[optB86b-vdW on r²SCAN geometries] HfC (space group Fm-3m), Cr migration by the vacancy mechanism, on Hf's site, paired with a vacancy of Hf, rich limits set by the pure elements or spontaneous vacancies, ignoring other compounds (remark: the same calculation in r2SCAN missed its lab check; a lower path may be missing; diffusion in real samples may be far faster): diffusion activation energy at the equilibrium vacancy concentration under Hf-rich conditions = 12.12 eV, diffusion activation energy at the equilibrium vacancy concentration under C-rich conditions = 10.70 eV
[r2SCAN] NbN (space group P-6m2), vacancy-mediated migration of Cr, on Nb's site, paired with a vacancy of Nb, rich limits set by the pure elements or spontaneous vacancies, ignoring other compounds (remark: this method missed its lab check; diffusion in real samples may be far faster): diffusion activation energy at the equilibrium vacancy concentration under Nb-rich conditions = 5.90 eV, diffusion activation energy at the equilibrium vacancy concentration under N-rich conditions = 3.24 eV
[PBEsol on r²SCAN geometries] Ti2AlN (space group P63/mmc), Fe migration by the vacancy mechanism, on Al's site, paired with a vacancy of Al (remark: the same calculation in r2SCAN missed its lab check; diffusion in real samples may be far faster): Q with thermal equilibrium vacancies (relative to bulk Al) = 4.04 eV